{"formula": "hexagonal tungsten disilicide", "sg": "P6_222, hexagonal", "case": "-1.5% equibiaxial strain in (0001)", "lab value": "WSi2 (hexagonal, P6222): band gap 0.4 eV (film, thermal gap from intrinsic region above 800 K, metastable phase, sheet resistivity vs temperature)", "xc": "HSE", "computed band gap [eV]": 0.57}
{"formula": "PtHfSe4", "sg": "C2/m, monoclinic", "xc": "rev-vdW-DF2", "ΔH_f [eV/atom]": -0.77}
{"formula": "SrHF", "sg": "F-43m", "case": "+1.5% biaxial strain in the (001) plane, other dimensions held", "xc": "HSE06@PBE", "computed band gap [eV]": 5.81}
{"formula": "ordered Ta2.5Nb2.5Si3", "sg": "I-4, tetragonal", "case": "+0.8% equibiaxial strain in (001)", "xc": "AM05", "density of states N(E) averaged over approximately E_F ± 0.4 eV [states/eV per atom]": 0.402}